r2SCAN+U gives monoclinic FeIn₃Ti₂O₁₀ [P2₁, no. 4] a density of 5.96 g/cm³ and a ΔE vs. competing phases of 11 meV atom⁻¹.
r2SCAN meta-GGA predicts that monoclinic Ti₈C₃N₄ [C2/m, no. 12] has a density of 5.08 g/cm³, a ΔE vs. competing phases of 26 meV atom⁻¹, a cohesive energy (E_coh) of 6.80 eV atom⁻¹ and a total DOS at the Fermi energy of 0.26 per eV per atom.